Relaxed structures from a DFT study of O on C's site at the Si core of the Lomer edge dislocation in SiC (F-43m)

They can include metastable forms and reference structures, such as a clean host or a free molecule. Learned potentials proposed many of the starting structures, and made any amorphous part.

The defect in the dipole's cell (C279OSi280, charge +2), relaxed in r2SCAN:
560
Lattice="15.3561 -15.482 -1.5404 15.3562 15.482 1.5401 0 0 12.3218" pbc="T T T"
Si 15.299 -13.822 0.001
C 13.91 -12.65 0
C 16.96 -12.724 -0.001
Si 15.743 -9.393 0.002
Si 18.822 -9.433 0.004
Si 12.735 -9.317 0.001
Si 9.728 -9.206 0.001
C 14.275 -8.262 0.001
C 17.311 -8.302 0.001
C 20.428 -8.345 0.002
C 8.188 -8.191 0.001
C 11.269 -8.204 0.001
Si 6.649 -5.164 0.001
Si 9.726 -5.163 0.001
Si 12.739 -5.076 0.001
Si 15.741 -4.996 0.002
Si 18.827 -4.948 0.002
Si 21.969 -4.875 0.002
Si 25.119 -4.875 0.002
C 8.187 -4.172 0.001
C 5.176 -4.059 0.001
C 11.199 -4.058 0.001
C 14.173 -3.914 0.003
C 17.223 -3.864 0.002
C 20.344 -3.791 0.001
C 26.744 -3.791 0.001
C 23.544 -3.691 0.001
Si 7.028 -1.048 -0.003
Si 9.347 -1.048 -0.003
Si 4.098 -0.736 0.016
Si 12.277 -0.736 0.016
Si 1.084 -0.602 0.005
Si 15.291 -0.602 0.005
Si 18.374 -0.521 0.001
Si 28.713 -0.52 0.001
Si 21.558 -0.364 0
Si 25.53 -0.364 0
C 15.062 -14.907 1.54
Si 14.069 -11.563 1.541
Si 17.117 -11.629 1.542
C 18.758 -10.559 1.54
C 15.662 -10.488 1.54
C 12.676 -10.372 1.54
Si 8.188 -7.183 1.541
Si 11.272 -7.186 1.541
Si 14.287 -7.196 1.542
Si 17.326 -7.191 1.542
Si 20.435 -7.196 1.543
Si 23.544 -7.199 1.543
C 6.641 -6.172 1.542
C 9.734 -6.172 1.542
C 12.778 -6.117 1.542
C 15.79 -6.084 1.542
C 18.869 -6.074 1.542
C 21.989 -6.034 1.541
Si 8.187 -3.172 1.541
Si 5.248 -3.024 1.543
Si 11.127 -3.023 1.543
Si 14.061 -2.838 1.547
Si 17.111 -2.765 1.543
Si 20.264 -2.666 1.541
Si 26.824 -2.666 1.541
Si 23.544 -2.534 1.541
C 6.768 -2.042 1.537
C 9.607 -2.042 1.537
C 15.478 -1.679 1.544
C 18.568 -1.614 1.541
C 28.519 -1.614 1.541
C 21.776 -1.48 1.541
C 25.312 -1.48 1.541
Si 6.21 1.449 1.535
Si 10.165 1.449 1.535
Si 3.025 1.595 1.545
Si 13.35 1.594 1.545
Si 16.432 1.66 1.541
Si 19.446 1.758 1.541
Si 27.642 1.759 1.54
Si 22.256 2.087 1.54
Si 24.832 2.087 1.54
C 8.187 2.425 1.454
C 4.767 2.66 1.536
C 11.608 2.66 1.536
C 14.772 2.758 1.539
C 17.821 2.831 1.54
C 20.703 3.05 1.54
C 26.385 3.051 1.54
C 23.544 3.324 1.54
Si 6.614 5.971 1.548
Si 9.761 5.97 1.548
Si 12.909 6.049 1.545
Si 15.988 6.088 1.542
Si 18.997 6.165 1.541
Si 22.003 6.276 1.541
C 8.188 7.118 1.541
C 11.303 7.137 1.542
C 14.42 7.18 1.541
C 17.457 7.22 1.541
C 20.462 7.278 1.541
Si 18.992 10.406 1.542
Si 12.904 10.534 1.542
Si 15.99 10.486 1.542
C 14.509 11.618 1.542
C 17.558 11.567 1.543
C 3.912 -1.777 1.554
C 12.463 -1.777 1.554
Si 15.306 -13.82 3.081
C 13.913 -12.651 3.081
C 16.966 -12.724 3.081
Si 15.745 -9.395 3.081
Si 18.826 -9.438 3.081
Si 12.735 -9.318 3.081
Si 9.728 -9.207 3.081
C 20.433 -8.353 3.081
C 14.276 -8.263 3.081
C 17.314 -8.305 3.081
C 8.188 -8.192 3.081
C 11.269 -8.205 3.081
Si 6.65 -5.16 3.082
Si 9.725 -5.16 3.082
Si 12.736 -5.074 3.082
Si 15.738 -4.993 3.083
Si 18.825 -4.947 3.081
Si 21.968 -4.875 3.081
Si 25.119 -4.875 3.081
C 8.187 -4.168 3.081
C 5.178 -4.056 3.082
C 11.197 -4.056 3.082
C 14.17 -3.912 3.085
C 17.22 -3.863 3.082
C 20.343 -3.79 3.081
C 26.745 -3.791 3.081
C 23.544 -3.691 3.081
Si 7.038 -1.034 3.079
Si 9.337 -1.034 3.079
Si 4.168 -0.679 3.083
Si 12.207 -0.679 3.083
Si 1.113 -0.587 3.082
Si 15.263 -0.588 3.082
Si 18.364 -0.517 3.081
Si 28.723 -0.517 3.081
Si 21.555 -0.363 3.081
Si 25.533 -0.363 3.08
C 5.9 0.387 3.073
C 10.475 0.386 3.073
C 2.793 0.514 3.08
C 13.581 0.514 3.08
C 16.67 0.575 3.08
C 19.765 0.673 3.081
C 27.323 0.674 3.08
C 22.726 1.07 3.08
C 24.362 1.07 3.08
Si 8.187 3.595 3.065
Si 4.901 3.769 3.084
Si 11.474 3.768 3.084
Si 14.615 3.853 3.082
Si 17.663 3.919 3.081
Si 20.611 4.101 3.081
Si 26.476 4.102 3.081
Si 23.544 4.289 3.08
C 6.595 4.786 3.075
C 9.78 4.786 3.075
C 12.973 4.923 3.08
C 16.07 4.994 3.08
C 19.056 5.11 3.081
C 22.014 5.272 3.08
C 25.073 5.272 3.08
Si 11.296 8.285 3.084
Si 14.405 8.29 3.083
Si 17.444 8.286 3.082
Si 20.46 8.296 3.082
C 9.742 9.448 3.082
C 12.862 9.408 3.082
C 15.941 9.398 3.083
C 18.953 9.365 3.082
Si 17.67 12.644 3.087
Si 14.621 12.717 3.083
C 16.253 13.803 3.084
C 15.062 -14.907 4.621
Si 14.069 -11.563 4.62
Si 17.117 -11.629 4.619
C 18.758 -10.559 4.621
C 15.662 -10.488 4.621
C 12.676 -10.372 4.621
Si 8.188 -7.183 4.621
Si 11.271 -7.186 4.621
Si 14.287 -7.196 4.62
Si 17.326 -7.192 4.62
Si 20.435 -7.196 4.618
Si 23.544 -7.199 4.618
C 6.642 -6.172 4.621
C 9.733 -6.172 4.621
C 12.777 -6.117 4.621
C 15.79 -6.085 4.62
C 18.869 -6.074 4.62
C 21.989 -6.034 4.62
Si 8.187 -3.167 4.621
Si 5.25 -3.015 4.621
Si 11.125 -3.015 4.621
Si 14.048 -2.825 4.621
Si 17.104 -2.761 4.621
Si 20.262 -2.665 4.62
Si 26.826 -2.665 4.62
Si 23.544 -2.534 4.62
C 6.769 -2.039 4.621
C 9.606 -2.039 4.621
C 3.928 -1.757 4.621
C 12.447 -1.757 4.621
C 15.469 -1.673 4.621
C 18.563 -1.612 4.621
C 28.524 -1.612 4.621
C 21.774 -1.479 4.621
C 25.313 -1.479 4.621
Si 6.233 1.443 4.621
Si 10.142 1.443 4.621
Si 3.04 1.599 4.621
Si 13.335 1.599 4.621
Si 16.425 1.661 4.621
Si 19.443 1.758 4.621
Si 27.644 1.759 4.621
Si 22.256 2.087 4.621
Si 24.832 2.087 4.621
C 8.187 2.413 4.621
C 4.778 2.658 4.621
C 11.597 2.658 4.621
C 14.766 2.757 4.621
C 17.818 2.831 4.621
C 20.702 3.05 4.621
C 26.386 3.05 4.621
C 23.544 3.324 4.621
Si 6.622 5.952 4.621
Si 9.753 5.952 4.621
Si 12.905 6.043 4.621
Si 15.986 6.086 4.621
Si 18.996 6.164 4.621
Si 22.003 6.275 4.621
C 8.188 7.111 4.621
C 11.298 7.129 4.621
C 14.417 7.177 4.621
C 17.456 7.218 4.621
C 20.462 7.277 4.621
Si 18.995 10.408 4.622
Si 12.906 10.535 4.622
Si 15.993 10.489 4.623
C 14.511 11.619 4.622
C 17.561 11.57 4.625
Si 15.299 -13.822 6.16
C 13.91 -12.651 6.161
C 16.96 -12.724 6.162
Si 15.743 -9.394 6.159
Si 18.822 -9.433 6.157
Si 12.734 -9.318 6.16
Si 9.728 -9.206 6.161
C 14.274 -8.262 6.16
C 17.312 -8.302 6.16
C 20.428 -8.345 6.159
C 8.188 -8.192 6.161
C 11.269 -8.204 6.161
Si 6.65 -5.161 6.16
Si 9.725 -5.16 6.16
Si 12.736 -5.074 6.159
Si 15.738 -4.993 6.158
Si 18.825 -4.947 6.159
Si 21.968 -4.874 6.159
Si 25.119 -4.874 6.159
C 8.187 -4.168 6.16
C 5.178 -4.056 6.159
C 11.197 -4.056 6.159
C 14.17 -3.912 6.157
C 17.22 -3.863 6.159
C 20.343 -3.79 6.16
C 26.745 -3.791 6.16
C 23.544 -3.691 6.16
Si 7.038 -1.034 6.162
Si 9.337 -1.034 6.162
Si 4.168 -0.679 6.158
Si 12.207 -0.679 6.158
Si 1.112 -0.588 6.16
Si 15.263 -0.588 6.16
Si 18.364 -0.517 6.161
Si 28.723 -0.517 6.16
Si 21.555 -0.363 6.161
Si 25.533 -0.363 6.161
C 5.9 0.387 6.168
C 10.475 0.386 6.168
C 2.793 0.514 6.161
C 13.581 0.513 6.161
C 16.67 0.575 6.161
C 19.765 0.673 6.161
C 27.323 0.674 6.161
C 22.726 1.07 6.161
C 24.362 1.07 6.161
Si 8.187 3.595 6.177
Si 4.901 3.769 6.158
Si 11.474 3.768 6.158
Si 14.615 3.853 6.16
Si 17.663 3.919 6.16
Si 20.611 4.101 6.161
Si 26.476 4.101 6.161
Si 23.544 4.288 6.161
C 6.595 4.786 6.166
C 9.78 4.786 6.166
C 12.973 4.923 6.162
C 16.07 4.994 6.161
C 19.056 5.11 6.161
C 22.014 5.272 6.161
C 25.073 5.272 6.161
Si 11.297 8.285 6.158
Si 14.405 8.29 6.16
Si 17.444 8.286 6.16
Si 20.46 8.296 6.161
C 9.742 9.448 6.16
C 12.863 9.407 6.16
C 15.941 9.397 6.161
C 18.954 9.365 6.161
Si 14.627 12.721 6.161
Si 17.683 12.657 6.161
C 16.262 13.81 6.161
C 15.046 -14.91 7.7
Si 14.064 -11.562 7.7
Si 17.108 -11.626 7.696
C 18.752 -10.552 7.701
C 15.658 -10.485 7.701
C 12.673 -10.37 7.701
Si 8.188 -7.183 7.7
Si 11.271 -7.186 7.7
Si 14.287 -7.196 7.7
Si 17.326 -7.19 7.7
Si 20.433 -7.192 7.698
Si 23.544 -7.193 7.699
C 6.641 -6.172 7.7
C 9.733 -6.172 7.7
C 12.777 -6.117 7.7
C 15.79 -6.084 7.699
C 18.867 -6.073 7.7
C 21.988 -6.031 7.7
Si 8.187 -3.172 7.7
Si 5.248 -3.024 7.699
Si 11.127 -3.024 7.699
Si 14.061 -2.839 7.695
Si 17.111 -2.765 7.699
Si 20.264 -2.666 7.7
Si 26.824 -2.666 7.7
Si 23.544 -2.534 7.7
C 6.768 -2.042 7.704
C 9.607 -2.042 7.704
C 3.912 -1.777 7.688
C 12.463 -1.777 7.688
C 15.478 -1.679 7.697
C 18.568 -1.614 7.7
C 28.519 -1.614 7.7
C 21.776 -1.48 7.701
C 25.312 -1.48 7.701
Si 6.21 1.449 7.707
Si 10.165 1.449 7.707
Si 3.025 1.594 7.697
Si 13.35 1.594 7.697
Si 16.432 1.659 7.7
Si 19.446 1.758 7.701
Si 27.642 1.758 7.701
Si 22.256 2.087 7.701
Si 24.832 2.087 7.701
C 4.767 2.66 7.705
C 11.608 2.659 7.705
C 14.772 2.758 7.702
C 17.821 2.831 7.701
C 20.703 3.05 7.701
C 26.385 3.051 7.701
C 23.544 3.324 7.701
Si 6.614 5.97 7.693
Si 9.761 5.97 7.693
Si 12.909 6.049 7.697
Si 15.988 6.088 7.7
Si 18.997 6.164 7.7
Si 22.004 6.276 7.701
C 8.188 7.118 7.7
C 11.303 7.137 7.699
C 14.42 7.179 7.7
C 17.457 7.219 7.701
C 20.463 7.278 7.701
Si 18.995 10.408 7.7
Si 12.906 10.535 7.699
Si 15.993 10.489 7.699
C 14.511 11.619 7.699
C 17.561 11.57 7.697
C 8.187 2.424 7.788
Si 15.275 -13.828 9.241
C 16.926 -12.716 9.241
C 13.899 -12.649 9.241
Si 15.742 -9.393 9.241
Si 18.821 -9.431 9.241
Si 12.734 -9.317 9.241
Si 9.728 -9.206 9.241
C 14.274 -8.261 9.241
C 17.311 -8.301 9.241
C 20.425 -8.34 9.241
C 8.188 -8.191 9.241
C 11.269 -8.203 9.241
Si 6.649 -5.164 9.241
Si 9.726 -5.163 9.241
Si 12.739 -5.076 9.24
Si 15.741 -4.995 9.24
Si 18.827 -4.948 9.241
Si 21.969 -4.874 9.241
Si 25.119 -4.874 9.241
C 8.187 -4.172 9.24
C 5.176 -4.059 9.24
C 11.199 -4.059 9.24
C 14.173 -3.914 9.238
C 17.222 -3.864 9.24
C 20.344 -3.791 9.241
C 26.744 -3.791 9.241
C 23.544 -3.691 9.241
Si 7.028 -1.048 9.245
Si 9.347 -1.049 9.245
Si 4.098 -0.736 9.226
Si 12.277 -0.736 9.225
Si 1.084 -0.602 9.237
Si 15.291 -0.602 9.237
Si 18.374 -0.521 9.241
Si 28.713 -0.52 9.24
Si 21.558 -0.364 9.241
Si 25.53 -0.364 9.241
C 5.832 0.338 9.222
C 10.544 0.338 9.222
C 2.762 0.497 9.236
C 13.614 0.497 9.236
C 16.685 0.572 9.241
C 19.772 0.672 9.241
C 27.316 0.673 9.241
C 22.727 1.07 9.241
C 24.361 1.07 9.241
Si 4.889 3.783 9.222
Si 11.486 3.782 9.222
Si 14.623 3.856 9.236
Si 17.667 3.92 9.24
Si 20.613 4.102 9.241
Si 26.475 4.102 9.241
Si 23.544 4.289 9.241
C 6.584 4.813 9.242
C 9.79 4.812 9.243
C 12.979 4.929 9.241
C 16.074 4.996 9.241
C 19.058 5.111 9.241
C 22.015 5.273 9.241
C 25.073 5.273 9.241
Si 11.298 8.29 9.239
Si 14.406 8.291 9.24
Si 17.444 8.286 9.24
Si 20.46 8.296 9.24
C 12.864 9.409 9.24
C 15.941 9.398 9.24
C 18.954 9.365 9.24
C 9.743 9.451 9.24
Si 17.67 12.643 9.235
Si 14.621 12.717 9.239
C 16.253 13.803 9.238
Si 8.187 3.704 9.251
C 15.046 -14.91 10.782
Si 14.064 -11.562 10.783
Si 17.108 -11.625 10.787
C 18.752 -10.552 10.782
C 15.658 -10.485 10.782
C 12.673 -10.37 10.782
Si 8.188 -7.183 10.782
Si 11.272 -7.186 10.782
Si 14.287 -7.196 10.782
Si 17.326 -7.19 10.782
Si 20.433 -7.192 10.784
Si 23.544 -7.193 10.784
C 6.641 -6.172 10.782
C 9.734 -6.172 10.782
C 12.778 -6.117 10.782
C 15.79 -6.084 10.782
C 18.868 -6.073 10.782
C 21.989 -6.031 10.782
Si 8.187 -3.181 10.782
Si 5.244 -3.029 10.782
Si 11.131 -3.029 10.782
Si 14.069 -2.845 10.782
Si 17.115 -2.768 10.782
Si 20.266 -2.667 10.782
Si 26.822 -2.667 10.782
Si 23.544 -2.535 10.782
C 6.767 -2.048 10.782
C 9.607 -2.048 10.782
C 3.905 -1.782 10.782
C 12.47 -1.782 10.782
C 15.483 -1.682 10.782
C 18.571 -1.615 10.782
C 28.516 -1.615 10.782
C 21.777 -1.48 10.782
C 25.31 -1.48 10.782
Si 5.726 1.238 10.782
Si 10.649 1.237 10.782
Si 2.925 1.559 10.782
Si 13.451 1.558 10.782
Si 16.457 1.654 10.782
Si 19.453 1.757 10.782
Si 27.634 1.757 10.782
Si 22.258 2.087 10.782
Si 24.83 2.087 10.781
C 4.701 2.691 10.782
C 11.674 2.691 10.782
C 14.805 2.766 10.782
C 17.832 2.833 10.782
O 8.186 2.91 10.782
C 20.706 3.051 10.782
C 26.381 3.052 10.782
C 23.544 3.325 10.782
Si 6.61 5.984 10.782
Si 9.765 5.984 10.782
Si 12.91 6.051 10.782
Si 15.989 6.089 10.782
Si 18.997 6.165 10.781
Si 22.004 6.276 10.781
C 8.188 7.124 10.782
C 11.306 7.142 10.782
C 14.42 7.18 10.781
C 17.457 7.22 10.781
C 20.462 7.278 10.781
Si 18.992 10.406 10.781
Si 12.905 10.534 10.781
Si 15.99 10.486 10.78
C 14.509 11.618 10.781
C 17.558 11.567 10.779
C 5.832 0.338 12.341
C 10.544 0.338 12.342
C 2.762 0.497 12.328
C 13.614 0.497 12.328
C 16.685 0.572 12.323
C 19.772 0.672 12.322
C 27.316 0.673 12.322
C 22.727 1.071 12.322
C 24.361 1.07 12.322
Si 8.187 3.705 12.312
Si 4.889 3.783 12.342
Si 11.486 3.783 12.342
Si 14.623 3.856 12.327
Si 17.667 3.92 12.323
Si 20.613 4.102 12.322
Si 26.475 4.102 12.322
Si 23.544 4.289 12.322
C 6.584 4.813 12.321
C 9.79 4.812 12.321
C 12.979 4.93 12.323
C 16.074 4.997 12.322
C 19.058 5.112 12.322
C 22.015 5.273 12.322
C 25.073 5.273 12.322
Si 11.298 8.29 12.324
Si 14.405 8.291 12.323
Si 17.444 8.286 12.322
Si 20.459 8.296 12.322
C 12.863 9.409 12.323
C 15.941 9.398 12.322
C 18.953 9.365 12.322
C 9.743 9.451 12.323
Si 17.662 12.637 12.322
Si 14.616 12.715 12.322
C 16.249 13.801 12.322
